Calculated properties

When P on the C site (PC) in C₂GeNb₄Si (P6̄m2) (substituted fraction x = 1/8) is calculated with MACE-MPA-0 (machine-learned potential), the energy of substitution is 0.63 eV.

We ran r2SCAN meta-GGA on Ni on the Pd site (NiPd) (next to 4 Hf and 8 Pd) in HfPd₆Sc (P4/mmm) (substituted fraction x = 1/24) and found that its energy of substitution is 0.72 eV.

When Sr on the K site (SrK) in Ag₂KRb₃Sb₂ (Pm) (substituted fraction x = 1/4) is calculated with r2SCAN+D3(BJ)-ATM+SOC (remark: doubtful: it includes the strain energy of another functional's geometry), the energy of substitution is 0.26 eV.

We ran PET-OMat-S (machine-learned potential) on Be on the B site (BeB) in Al₆As₇B (R3m) (substituted fraction x = 1/4) and found that its energy of substitution is -1.54 eV.

When Ge on the As site (GeAs) in AlAs₂In₃P₂ (Amm2) (substituted fraction x = 1/8) is calculated with optB88-vdW (remark: doubtful: it includes the strain energy of another functional's geometry), the energy of substitution is 1.36 eV.

We ran r2SCAN meta-GGA on Cr substituting for Nb (12-fold site) in Nb5As4 (I4/m) (1 in 15) (remark: doubtful: a missing or small moment may come from starting with too little spin, or none) and found that its energy of substitution is 1.27 eV.

We ran HSE06 hybrid DFT on Bi substituting for Sb (next to 2 Y and 4 Zr) in Y2ZrSb3 (I4/mmm) (1 in 15) and found that its energy of substitution is 0.48 eV.

When Cd substituting for Ti in C54 TiSi2 (Fddd) (1 in 12) is calculated with r2SCAN meta-GGA, the energy of substitution is 4.34 eV.

When Zr substituting for Nb in 2H-NbSe2 (P63/mmc) (1 in 8) is calculated with MACE-MPA-0 (machine-learned potential) (remark: doubtful: it includes the strain energy of another functional's geometry), the energy of substitution is -0.82 eV.

When K substituting for Y in M-YTaO4 (C2/c) (1 in 8) is calculated with DFT-LDA (remark: doubtful: it includes the strain energy of another functional's geometry), the energy of substitution is 10.77 eV.

When Mo on the Hg site (MoHg) in stannite-type Cu₂GeHgS₄ (substituted fraction x = 1/4) is calculated with DFT-LDA (remark: doubtful: it includes the strain energy of another functional's geometry), the energy of substitution is 1.25 eV.

When Te substituting for Sb in Ga3NPSb (C2) (1 in 5) is calculated with DFT (PBEsol) (remark: doubtful: it relaxed to a cell whose proportions differ from the given one's by over 8%), the energy of substitution is -0.14 eV.

We ran MACE-MPA-0 (machine-learned potential) on Ge on the In site (GeIn) in AlAsIn₂N₂ (Imm2) (substituted fraction x = 1/10) and found that its energy of substitution is 0.39 eV.

We ran r2SCAN+rVV10 on Fe on the Zn site (FeZn) (site 2 of 3) in HgSe₂Te₂Zn₃ (R3m) (substituted fraction x = 1/12) (remark: doubtful: it includes the strain energy of another functional's geometry) and found that its energy of substitution is 1.33 eV.

We ran r2SCAN+rVV10 on As on the S site (AsS) in Al₂SSe₂ (I4₁md) (substituted fraction x = 1/6) and found that its energy of substitution is 2.47 eV.

When As on the Se site (AsSe) (site 3 of 3) in ordered GaSe₀.₇₅S₀.₂₅ (Pmc2₁) (substituted fraction x = 1/12) is calculated with r2SCAN+D3(BJ), the energy of substitution is 1.77 eV.

We ran r2SCAN meta-GGA on In on the Cd site (InCd) in CdF₇TlZr (Cmcm) (substituted fraction x = 1/4) and found that its energy of substitution is 1.21 eV.

We ran HSE06 hybrid DFT on Al on the Mn site (AlMn) in lithium manganese(II) phosphate (LiMnPO₄) (Cmcm) (substituted fraction x = 1/4) (remark: not the ground state; doubtful: it includes the strain energy of another functional's geometry) and found that its energy of substitution is 1.64 eV.

When Li on the Zn site (LiZn) in La₂O₆PtZn (C2/m) (substituted fraction x = 1/4) is calculated with r2SCAN+D3(BJ)-ATM, the energy of substitution is -0.18 eV.

We ran HSE06 hybrid DFT on Pb on the In site (PbIn) (site 4 of 4) in AlAsIn₄Sb₄ (P1) (substituted fraction x = 1/12) (remark: doubtful: it includes the strain energy of another functional's geometry) and found that its energy of substitution is 1.14 eV.

We ran r2SCAN+SOC on Mg substituting for W in WAl5 (P6322) (1 in 8) and found that its energy of substitution is 2.22 eV.

When Ni substituting for Pd (4-fold site) in La2Pd3CuAl4 (P-4m2) (1 in 12) is calculated with r2SCAN+rVV10, the energy of substitution is 0.93 eV.

We ran HSE06 hybrid DFT on Cl on the S site (ClS) in ordered Li₂S₀.₅Se₀.₅ (P4/mmm) (substituted fraction x = 1/4) (remark: doubtful: it includes the strain energy of another functional's geometry) and found that its energy of substitution is 1.76 eV.

We ran r2SCAN meta-GGA on Al on the Cr site (AlCr) in Z-phase CrNNb (substituted fraction x = 1/8) and found that its energy of substitution is 0.12 eV.

When Zn substituting for Pt in PtPd3P (C2/m) (1 in 6) is calculated with HSE06 hybrid DFT, the energy of substitution is -0.28 eV.

We ran PET-MAD-S 1.6 (machine-learned potential) on Zr on the Hf site (ZrHf) in rock salt hafnium(III) nitride (Fm3̄m) (substituted fraction x = 1/27) and found that its energy of substitution is -0.22 eV.

When Pb substituting for Ga in Hf5Ga (Cmmm) (1 in 6) is calculated with optB88-vdW (remark: doubtful: it includes the strain energy of another functional's geometry), the energy of substitution is 0.86 eV.

We ran r2SCAN+D3(BJ)-ATM on S on the Se site (SSe) (next to 3 Ba, 2 Ca and 1 Sr) in Ba₂CaSe₄Sr (P2/m) (substituted fraction x = 1/24) (remark: doubtful: it includes the strain energy of another functional's geometry) and found that its energy of substitution is -0.19 eV.

When Sn substituting for Bi (site 2 of 3) in Bi3SbTe6 (P21/m) (1 in 12) is calculated with DFT-LDA (remark: doubtful: it includes the strain energy of another functional's geometry), the energy of substitution is 0.11 eV.

We ran PET-OMat-S (machine-learned potential) on Sb on the As site (SbAs) (next to 1 As and 3 Re) in As₇Re₃ (Im3̄m) (substituted fraction x = 1/28) and found that its energy of substitution is 0.51 eV.

When Hf substituting for Ta in TaNbCo3Cu (R3m) (1 in 4) is calculated with DFT (PBEsol), the energy of substitution is -0.51 eV.

We ran HSE06 hybrid DFT on As on the Cu site (AsCu) in NiAs-type CuSn (substituted fraction x = 1/16) and found that its energy of substitution is 0.77 eV.